1. the reaction CH3CH(CH3)OH* → CH3CH(CH3)O* + H* on Mo(110) precovered with 2.3 (EtCp) per nm², 1.75 nm² cell: harmonic transition-state theory on rev-vdW-DF2 (remark: this method missed its lab check on clean surfaces' barriers; may be too fast, as any rise to the separated fragments isn't counted) base-10 logarithm of the forward reaction rate constant in s⁻¹ at 200 °C 11.8, base-10 logarithm of the forward reaction rate constant in s⁻¹ at 300 °C 12.0, base-10 logarithm of the forward reaction rate constant in s⁻¹ at 400 °C 12.1
2. amorphous SiBCN (hydrogen content 8 at.%, cell composition Si28B24N54C8H10), reaction B-N + CH3OH → B-OCH3 + H-N of one molecule with one B-N bond, scission of a representative 1.43 Å B–N bond, attacked B attached to 2 N and 1 C, leaving-group N to 2 B and 1 Si at 107° and 120° relative to the scissile bond: r2SCAN+rVV10 (remark: not checked against measurements; the glass is a bond-switching model; this glass's gap and easiest reactions may be those of defects) encounter complex energy relative to the infinitely separated molecule and glass -0.95 eV
3. amorphous InGaZnO4 with a surface OH density of 6.9 nm⁻², band of the O-H stretch of OH bonded to Ga and In (one mode per cell) at the reacting site after the step O-H* + O-SiH2(NEt2)* → (O)2SiH2* + HNEt2 (earlier: SiH2(NEt2)2 binds at O-H and loses NEt2 as HNEt2), 1.2 nm² surface cell: r2SCAN+rVV10 (remark: not checked against measurements; one small patch, and a learned potential made the glass; the product may have lower forms) IR band intensity per simulation cell (electric field along the surface normal) 5.3 km/mol
4. a single Ru adatom on Ru(0001) with a quarter monolayer of I: r2SCAN+rVV10 (remark: this method missed its lab check on metal adatoms; functionals disagree on its spin; the slab's magnetism may be an artefact; the added element's arrangement is assumed) adatom binding energy relative to the free atom (negative = bound) -4.917 eV
5. Ga on Hf's site near the interface of amorphous HfO2 on amorphous InGa3Zn2O8, 1.9 Å into the amorphous HfO2 from interface 1, at a site bonded to 6 O: hybrid DFT (HSE06) (remark: one site in one model) net spin moment, q = 0 1 Bohr magnetons, length of the shortest bond formed by the Ga atom, with O, charge state 0 1.900 Å, intrinsic atomic orbital (IAO) partial charge of Ga in charge state 0 1.02 e, largest local magnetic moment by Hirshfeld analysis, on O, charge state 0 0.46 Bohr magnetons
6. diffusion of the pair of substitutional Cl and a vacancy on Si sites along the Σ3 (112)[1-10] symmetric tilt grain boundary in fluorite CoSi2: RPBE (remark: not checked against measurements) defect segregation energy, E_seg, from the CoSi2 bulk to the boundary (negative for attraction) -1.47 eV
7. CF4* dissociation to CF3* + F* at the (110) surface of tungsten: RPBE//rev-vdW-DF2 (remark: not checked against measurements) reaction energy E_rxn, non-interacting separate adsorbates -1.00 eV
8. wurtzite GaN (space group P63mc), Li on Ga's site next to O on N's site, charge 0, spin 1/2, about Cs symmetry, nucleus: O with 3 Ga at 1.95 to 1.97 Å and 1 Li at 2.01 Å, part of the defect, 3.49 Å from the atom with the most spin: DD-PBE0 on HSE06 geometries ¹⁷O Fermi contact term 0.18 MHz, uniaxial hyperfine constant b of the oxygen-17 nucleus (A∥ = a + 2b) -0.69 MHz, C_Q(¹⁷O) 4.21 MHz, Voronoi atomic spin population ρ 0.003 electrons
9. (100) surface of β-ZrF4 with one ZrF4 unit added, reaction Zr(NH2)3* + F* + NH3(g) → Zr(NH2)4* + HF(g) at the added Zr atom (originally bonded to 6 F), 1.54 nm² supercell: HSE06-D3(BJ)//r2SCAN+rVV10 (remark: not checked against measurements; a state may be metastable) ligand-uptake reaction energy 0.95 eV
10. zinc-blende InP (space group F-43m), P on In's site next to P on In's site, in its lowest form at each charge: DD-r2SCAN (0/2+) level relative to the valence band maximum 1.13 eV, pressure coefficient of ε(+2/0) − E_V 9 meV/GPa, pressure derivative of the (+2/0) level depth below the conduction-band minimum 79 meV/GPa
11. baddeleyite-type HfO2, Al-Nb pair (Al_{Hf}–Nb_{Hf}), charge -1, spin 1/2, about C1 symmetry, nucleus: Nb with 7 O at 2.02 to 2.25 Å, part of the defect and with the most spin: r2SCAN on HSE06 geometries (remark: transition-metal guests' couplings missed their lab check; the orbital term is left out, and may be large; in a test radical the isotropic part was over 25% off the all-electron value) axial part (A∥ − A_iso)/2 of the niobium-93 hyperfine tensor 95.4 MHz
12. fragmentation Ta(CH3)2(NH)(a) → Ta(CH3)2(a) + NH(a) on (10-11)-oriented ε-TaN with nitrogen termination: rev-vdW-DF2 (remark: the saddle has no imaginary mode on a rigid slab) TS Ta···N distance (bond cleavage) 3.27 Å, net Bader charge of the adsorbate at the transition state -0.43 e, ZPE difference between transition state and initial state 0.02 eV
13. perovskite (BaZrO3)_8 cell with 1 O missing and Er occupying 2 of the Zr positions, most stable configuration found, relaxed to zero stress, Pmm2, a_pc ≤ b_pc ≤ c_pc: r2SCAN+rVV10 (remark: not checked against measurements; the cell is polar, so this may be a frozen ferroelectric's response; includes local shifts around the defects) P_ionic from formal oxidation states 1.8 μC/cm2
14. amorphous In-Zn oxide (In:Zn = 5:1), O atom (bonded to 4 In; 2.84 Å from the defect) at an O vacancy (charge +2; the missing O was bonded to 4 In; nearest metals In at 1.8 Å, In at 2.4 Å, In at 2.9 Å, In at 3.0 Å and Zn at 3.2 Å): LAK on r2SCAN geometries (remark: such values missed their lab check; a learned potential made the glass) ¹⁷O QCC (C_Q) -2.35 MHz
15. clean Ti(0001), C atom (in C5H7O; bonded to 3 H and C; one of 2 alike) of reacted acetylacetone (enol) (split into C5H7O (on Ti), O (on Ti) and H (on Ti)), adsorption density 0.84 nm⁻²: PBEsol ΔSCF on r2SCAN+rVV10 geometries (remark: its lab check passed, but had no case like this; other products may be lower) BE(C 1s) relative to the Fermi edge with single-line experimental calibration 284.81 eV
16. Ir(111) surface with a 1/4 ML (2×2) oxygen overlayer in fcc hollow sites, Cl atom (bonded to Ga; one of 2 alike) of intact adsorbed GaCl3, adsorption density 0.98 nm⁻²: r2SCAN on r2SCAN+rVV10 geometries (remark: at best metastable, as a reacted form is lower) Bader effective charge of chlorine in the ground state -0.55 e, Cl Bader charge (core-hole state, incl. hole charge) 0.10 e, increase in the adsorbate's Bader electron population with the core hole (an overestimate of the charge transfer) 0.40
17. OH on Ru/Si-terminated CsCl-type RuSi(110) precovered with 10.3 O atoms per square nanometre, supercell area of 0.97 nm²: rev-vdW-DF2 (remark: the surface itself rearranges; the layer rearranges into a lower form than its reference; may include a further rebuilding of the surface) shortest adsorbate-to-substrate O–Si bond distance 1.68 Å, d(O–H) in the adsorbate 0.98 Å
18. amorphous multicomponent oxide with In, Ga and Zn cations in a mole ratio of 10:1:1, In atom (with a share of the trapped electrons; neighbours O at 2.14, 2.20, 2.22 and 2.35 Å; nearest metal In at 2.92 Å; 1.78 Å from the defect) at an O vacancy with one H 2.1 Å away (charge -1; as H on metal; the missing O was bonded to 3 In and 1 Zn; the metals nearest to the vacant site are In at 1.6 Å, In at 1.8 Å, Zn at 2.4 Å, In at 2.8 Å and In at 3.5 Å): LAK ΔSCF on r2SCAN geometries (remark: not checked against measurements; a learned potential made the glass; it may ionize in a larger cell; metals trap two of the electrons, and in HSE06 such forms are almost never as stable as charge +1; without the cell's charged background, about 0.2 eV higher per unit of positive charge) XPS chemical shift ΔE_b of the In 3d level relative to its mean in the defect-free film -0.26 eV
19. gaseous Mo(NCMe)2, name: bis(acetonitrile)molybdenum: ωB97M-V without VV10//ωB97X-D3(BJ) (remark: not checked against measurements) α_iso (static, electronic) 16.0 Å³
20. SiO2 on strained Si0.75Ge0.25(001), lattice-matched in-plane to Si, Si dangling bond (backed by two Si and one Ge, a centre of the Pb family) near the interface, 0.9 Å into the Si0.75Ge0.25 from interface 1, total charge 0, reaction: Si-H + H2S → Si-SH + H2: r2SCAN+rVV10 (remark: one path at one site in one model; the reactants have a lower arrangement; not checked against measurements) energy of the initial state with respect to a lone neutral passivated site and a free H2S molecule 0.43 eV
21. ordered In0.5Ga0.5As, lattice Ga atom given an initial recoil energy, CuAu-type ordered zinc blende, 4-fold As coordination, 144-atom cell, T = 0 K, PKA direction [0.79 -1 -0.08] at 30° to the closest bond, passing 0.6 Å from the Ga atom 4.1 Å ahead, one MD run, PKA energy 13.1 eV: DFT (r2SCAN) (remark: not checked against measurements) stored energy of the relaxed damage 4.66 eV
22. Pt(MeCp)Me3 adsorbed on bare GaAs(110), 0.74 intact molecules per nm²: r2SCAN+rVV10 (remark: partly dissociated, with a bond stretched by over 18%) surface distortion energy 0.52 eV, deformation energy of the adsorbate 2.02 eV, adsorbate-surface interaction energy relative to the deformed fragments -3.58 eV, E_ads,nl (nonlocal dispersion part of the adsorption energy) -0.63 eV
23. ordered Mg0.5Zn0.5O (space group Pmc2_1, No. 26), Pd interstitial defect, atomically ordered alloy, each species in equilibrium with its pure elemental phase: hybrid DFT (HSE06) (remark: a lower state may be missing; a hybrid suits this metal reservoir poorly; not checked against measurements) defect formation energy at mid-gap 3.84 eV, favored charge state for the Fermi level at the gap center 1 e, formation energy at the VBM for charge state +3 0.27 eV, formation energy at the VBM for charge state +2 0.59 eV, formation energy at the VBM for charge state +1 1.90 eV, formation energy at the VBM for charge state 0 4.08 eV
24. In2O3:F (Ia-3, [F] = 4.8×10²⁰ cm⁻³, 1.04% of O sites), periodic dopants in charge state q = 0, undoped lattice parameters from r2SCAN, w/o SOC: LAK on r2SCAN geometries (remark: not checked against measurements) Fermi level position above the CBM (pristine host, same electron density, compensating jellium) 0.814 eV